DFT results

At the HSE06 level, Ga on Zr's site in monoclinic ZrO2 [P21/c] (charge 0, spin 1/2, about C1 symmetry, nucleus: Zr with 7 O at 2.03 to 2.28 Å, 2.28 Å from the atom with the most spin) (remark: a lower, rearranged state exists; the isotropic part lacks core polarization) shows a b(⁹¹Zr) (axial hf coupling, A∥ = a + 2b) of 0.62 MHz.